Computed values

amorphous InGaZnO4 with a low mass density of 5.24 g cm⁻³, O atom (bonded to 1 Ga and 3 Zn; 3.22 Å from the defect) at an O vacancy holding one H (charge -1; as H on metal; the missing O was bonded to 1 Ga and 2 Zn; nearest metals Zn at 1.3 Å, Zn at 1.6 Å, Ga at 1.7 Å, In at 3.1 Å and Zn at 3.5 Å) by HSE06 on r2SCAN geometries (remark: such values missed their lab check; a learned potential made the glass; metals trap two of the electrons, and in HSE06 such forms are almost never as stable as charge +1; the sign means little, as η is near 1) => NQCC C_Q for ¹⁷O -1.98 MHz